Computed values

(001)-oriented tetragonal silicon dioxide surface in P41212, tetragonal, α-cristobalite structure, 20.7 Å slab, relaxed in the 1×1 cell, cut between atomic planes 0.79 Å apart, with O outermost on both sides, for the Si atom 0.69 Å below the outermost atom
functional: r²SCAN
remark: may depend on the slab's thickness; the slab may have begun to change phase, so it may depend on the thickness
outward displacement from the bulk site: -0.35 Å
lateral displacement from the bulk site: 0.74 Å
Bader charge: 3.08 e
shortest Si-O distance: 1.511 Å

an O dangling bond (backed by one Hf) near the interface of amorphous HfO2 on monolayer MoS2, 1.4 Å into the amorphous HfO2 from interface 1, total charge 0, reaction: O-H + H′2 → O-H′ + HH′
functional: r²SCAN+rVV10
remark: one path at one site in one model; more than one step, with one saddle converged; not checked against measurements
energy of the transition state relative to the neutral passivated site alone and H2 in the gas: 1.46 eV